Crystal  Symmetry  System  Method  Result
Ba$_7$Sn(BO$_3$)$_6$  No. 148  Sn-119 Mossbauer data  DFT (r2SCAN)  Sn isomer shift relative to CaSnO$_3$ or SnO$_2$ 0.04 mm/s; electric quadrupole splitting at the tin nucleus -0.16 mm/s; V$_{zz}$ at the Sn nucleus 1.91 ×10²¹ V/m²; (V$_{xx}$ − V$_{yy}$)/V$_{zz}$ at the Sn site 0.00
PKU-5 (Al4B6O15)  -  -  r²SCAN shifted to the HSE06 gap  static index of refraction (electronic only) 1.59; ε$_{inf}$ 2.53; optical constant n at 589 nm 1.60; zero-frequency electronic birefringence Δn(0) 0.036; optical birefringence at 589 nm 0.037; Abbe number 88
YPd$_3$Cu$_2$  No. 191  -  DFT (r2SCAN)  optical reflectivity R at 450 nm 62 %; optical reflectivity R at 550 nm 63 %; optical reflectivity R at 633 nm 62 %; optical reflectivity R at 650 nm 62 %
CsTiP$_2$S$_8$  No. 9  -  r²SCAN+rVV10  b-axis hole effective mass 2.0 m_0; hole effective mass m$_h$* at 4° to the [101] axis 5.6 m_0; hole effective mass m$_h$* at 19° to the [10$\bar{1}$] axis 32 m_0
Fe(SO4)F  P-1  -  r²SCAN+U  elastic constant C$_{24}$ -0.2 GPa; elastic constant C$_{25}$ -9.7 GPa; elastic constant C$_{26}$ 2.1 GPa; elastic constant C$_{34}$ -16.1 GPa; elastic constant C$_{35}$ 1.9 GPa; elastic constant C$_{36}$ -8.9 GPa
Ba$_2$Mn$_2$AlF$_{11}$  No. 145  -  r²SCAN+U  electron effective mass 0.62 m_0
Cs$_3$CaNp$_3$S$_8$  No. 166  -  r²SCAN+rVV10  Ca 3d PDOS at E$_F$ (states/eV/Ca atom) 0.017; Np 6d PDOS at E$_F$ (states/eV/Np atom) 0.066; Np 5f PDOS at E$_F$ (states/eV/Np atom) 1.16; S 3p PDOS at E$_F$ (states/eV/S atom) 0.030
Sc$_4$CuZn$_2$Al  No. 166  -  DFT (r2SCAN)  V$_{zz}$ at the Cu nucleus 1.55 ×10²¹ V/m²; (V$_{xx}$ − V$_{yy}$)/V$_{zz}$ at the Cu site 0.00; Cu quadrupolar coupling magnitude 8.22 MHz; highest nuclear quadrupole resonance frequency of copper 4.11 MHz; V$_{zz}$ at the Zn nucleus -0.04 ×10²¹ V/m²; V$_{zz}$ at the Al nucleus -0.42 ×10²¹ V/m²